YbTaF$_{7}$ (ytterbium tantalum fluoride) (P2$_{1}$/m, monoclinic); r2SCAN; electric field gradient (EFG) V$_{zz}$ at tantalum nuclei: -6.63 ×10²¹ V/m²; Ta-site field-gradient asymmetry parameter: 0.44; magnitude of C$_{Q}$(Ta): 508 MHz; highest-frequency Ta NQR line: 107 MHz